Computed values

Compound  Method  Remark  Result  experiment
P63/mmc AuSn(10-10) on P63/mmc SrIn2P2(0001)  r2SCAN+rVV10  this method failed a lab check: work of separation  work of separation W_sep 1.43 J m⁻²  -
MgGeAs2 (001)/AgAlS2 (101) stack  r2SCAN+rVV10  -  work of separation W_sep 1.05 J m⁻²; d_min (film–substrate) 2.32 angstrom; potential step due to the interface dipole 0.00 eV  -
Fm-3m CoSi2(111) on Fm-3m CaF2(111)  r2SCAN+rVV10  this method failed a lab check: work of separation  work of separation W_sep 0.49 J m⁻²  -
Pm-3m Ba3SnO(100) on Pbam PbZrO3(001)  r2SCAN+rVV10  this method failed a lab check: work of separation  work of separation W_sep 1.15 J m⁻²  -
P6/mmm BaAg5(10-10) on Pbca PdS2(001)  r2SCAN+rVV10  this method failed a lab check: work of separation  work of separation W_sep 1.11 J m⁻²  -
interface between Pb (111) and Al2O3 (11−20) (corundum structure)  r2SCAN+rVV10  this method failed a lab check: a work of adhesion's change between two substrates  work of separation W_sep 0.46 J m⁻²; work of adhesion Wad (at most 2γ_metal) 0.46 J m⁻²; wetting angle θ 90 degrees  Pb on Al2O3 (α): work of adhesion 0.19 J/m² ((0001) face, liquid metal, in Ar + H2, sessile drop contact angle)
MoN (11-20)/TaS2 (0001) stack  r2SCAN+rVV10  -  work of separation W_sep 1.68 J m⁻²; d_min (film–substrate) 2.43 angstrom; Φ(MoN) − Φ(TaS2) -2.06 eV  -
interface between Os (0001) and B-terminated ScB2 (11−21) (aluminium diboride type)  r2SCAN+rVV10  -  work of separation W_sep 4.95 J m⁻²; work of adhesion Wad (at most 2γ_metal) 4.95 J m⁻²; wetting angle θ 69 degrees; interfacial separation 1.56 angstrom  -